We ran r2SCAN on MgLuNS (space group P4/mmm) and found that its ρ is 6.561 g/cm³, its average nearest-neighbor distance is 2.422 Å, its lattice parameter a is 3.426 Å, its lattice parameter c is 5.291 Å and its ⟨dNN⟩ (Lu site, 6-fold coordination) is 2.497 Å.
When orthorhombic In₄P₃Bi (space group Amm2) is calculated with r2SCAN, the mean atomic volume is 28.6 Å³ per atom.
We ran r2SCAN on orthorhombic TiRh₂ (space group Cmmm) and found that its DOS near EF (about ±0.2 eV) is 0.650 states/eV per atom.
We ran HSE06 on cubic NbMo₃ (space group Fm-3m) and found that its compression modulus is 264 GPa.
We ran r2SCAN+D4 on rhombohedral K₂TlAsCl₆ (space group R3) and found that its lowest zone-center optical phonon frequency (negative if imaginary) is 46.49 cm⁻¹, its ⟨ε∞⟩ is 3.627 and its n_avg (long-wavelength limit, mean over directions) is 1.904.
When rhombohedral BiSb₃Te₆ (space group R3m) is calculated with rVV10, the lowest zone-center optical phonon frequency (negative if imaginary) is 18.77 cm⁻¹.
We ran PBEsol on Zr2CoNi (space group P21/m) (+1% biaxial strain in the (001) plane) and found that its DOS near EF (about ±0.2 eV) is 0.837 states/eV per atom, its strain energy Es is 1.510 meV/atom and its avg. in-plane stress (+ = tension) is 1.535 GPa.
We ran PBEsol on monoclinic Cd₃ZnSe₃Te (space group Pm) ((010) biaxial strain, ε = -0.8%) (remark: without LO-TO splitting) and found that its ω_max(Γ) is 215 cm⁻¹.
When Sn4PbGeS2Te4 (space group Cm) is calculated with LDA (remark: doubtful: the gap is so narrow that the bands may be inverted), the hole effective mass mh* harmonically averaged over directions is 0.102 m₀.
We ran TASK on trigonal Al₃As₂Bi (space group P3m1) (lattice fixed to that of Al₃As₂Sb) and found that its calculated minimum direct band gap is 1.459 eV.
When tetragonal SrAu₂O₂ (space group I4₁/amd) is calculated with r2SCAN, the mean atomic volume is 17.5 Å³ per atom.
We ran PET-OMat-S (machine-learned potential) on cubic MgCd₃S₄ (space group P-43m) (-2.4% equibiaxial strain in (001), other strain components zero) and found that its lowest zone-center optical phonon frequency (negative if imaginary) is 49.49 cm⁻¹.
When monoclinic Ag₂Ga₂S₃Te (space group C2) ((010) biaxial strain, ε = +1.5%) is calculated with PBEsol, the calculated energy gap is 0.71 eV.
We ran HSE06 on cristobalite-type BPO4 (space group I-4) (at 8 GPa) and found that its calculated energy gap is 9.93 eV.
We ran HSE06 on tetragonal Pb₅S₄Te (space group I-4m2) and found that its calculated minimum direct band gap is 1.018 eV and its hole effective mass mh* harmonically averaged over directions is 0.566 m₀.
We ran rev-vdW-DF2 on monoclinic Ni₅Ge (space group P2/m) and found that its DOS near EF (about ±0.4 eV) is 1.236 states/eV per atom, its spin polarization around the Fermi energy is -17.98 % and its maximum site-projected spin moment is 0.203 μ_B.